Calculated properties

crystal & system & method & ⁶⁹Ga quadrupole coupling constant [MHz] & Voronoi spin population of the atom [electrons] \\
\hline
GaN & rhodium dopant on a gallium site, charge 0, spin 1, about C3v symmetry, nucleus: Ga with 4 N at 1.94 to 1.96 Å, 3.15 Å from the atom with the most spin, mean of 3 alike & PBEsol on HSE06 geometries & -3.24 & 0.002 \\